First-principles data

V9S8 (010) (space group P1), terminated by 2 S, with V beneath, from the bulk band edges by HSE06 => electron affinity 4.77 eV
Sr2Zn2O2SeS (space group P3m1), vacant Zn site (Va_Zn), Wyckoff position 1c at (2/3, 1/3, 0.26) by r2SCAN with HSE06 band edges => zero phonon line (electron capture at charge -1) 1.51 eV, relaxation energy (electron capture at charge -1) 0.62 eV, mean phonon energy (electron capture at charge -1) 30 meV, lower bound on the Huang Rhys factor (electron capture at charge -1) 20.7, classical barrier to nonradiative capture (electron capture at charge -1) 0.32 eV, emission peak if radiative (electron capture at charge -1) 0.89 eV
InTeS (space group P21/c), (010) surface, ending in half a plane of S over InTe, from the bulk band edges by HSE06 => electron affinity 4.68 eV
BaUO4 (space group Pbcm), (001) surface, ending in O over UO, from the bulk band edges by r²SCAN => electron affinity 3.30 eV
K4Er3ScO8 (space group R-3m), Cr on Sc's site by DD-RSH-CAM (remark: 4f levels left out) => transition level above valence band (+2/+1) 0.47 eV, transition level below conduction band (+2/+1) 6.84 eV, transition level above valence band (+1/0) 1.64 eV, transition level below conduction band (+1/0) 5.67 eV, transition level above valence band (0/-1) 5.08 eV, transition level below conduction band (0/-1) 2.23 eV
Ag3SnP7 (010) (space group P2_1/m), AgSnP-terminated, with Ag beneath, from the bulk band edges by HSE06 => ionization potential 4.71 eV
CuAu-I ordered InGaAs2 (space group P-4m2), Be on Ga's site next to Si on Ga's site, an ordered alloy by r²SCAN (remark: Be_Ga–Si_Ga(0) can rearrange into a lower defect) => binding energy (positive if they attract) (Be_Ga(-1) + Si_Ga(+1) → Be_Ga–Si_Ga(0)) 0.25 eV
CrBO3 (01-12) (space group R-3c), terminated by half a layer of BO, with O beneath, from the bulk band edges by HSE06 => ionization potential 8.80 eV